Computed values

At the MACE-MPA-0 (machine-learned potential) level, Pb2STe [Pmm2] ((100) biaxial strain, ε = +3%) shows an elastic strain energy of 9.145 meV/atom and a mean biaxial stress (tension positive) of 1.422 GPa. According to r2SCAN+rVV10, ScInN2 [C2/m] has a m_e* of 0.42 m₀.